Crystal; Symmetry; Method; Field gradient Vzz (Tl) [×10²¹ V/m²]; Field gradient's asymmetry (Tl); Field gradient Vzz (Sr) [×10²¹ V/m²]; Field gradient's asymmetry (Sr); Quadrupole coupling size (Sr) [MHz]; Highest NQR line (Sr) [MHz]
TlSrO2Cl; P21/m; r2SCAN; -60.6; 0.45; 4.14; 0.49; 30.6; 4.99